Simulation summary

With r2SCAN molecular dynamics, we obtain for the recoil ejection of HfS from the surface of m-HfO2(-111), bare before treatment, with S on O sites at 3.1 nm⁻² (HfS (bridging ligands included) given a 17.27 eV kick normal to and out of the surface, 4 Hf-O, 1 Hf-S and 1 S-Hf bonds to the surface, Hf lying 1.48 Å below the top atom, 1.31 nm² lateral cell, 0 K, one MD run, desorbing fragment = kicked atoms with retained ligands, minus any that broke loose) (remark: may be off, as the trajectory didn't conserve energy well) an upward displacement of the departing fragment at t = 14.43 fs of 0.56 angstrom, an upward displacement of the departing fragment at t = 29.12 fs of 1.08 angstrom, an upward displacement of the departing fragment at t = 42.4 fs of 1.51 angstrom, an upward displacement of the departing fragment at t = 60.1 fs of 2.01 angstrom, an upward displacement of the departing fragment at t = 80.83 fs of 2.52 angstrom and an upward displacement of the departing fragment at t = 107.83 fs of 3.05 angstrom.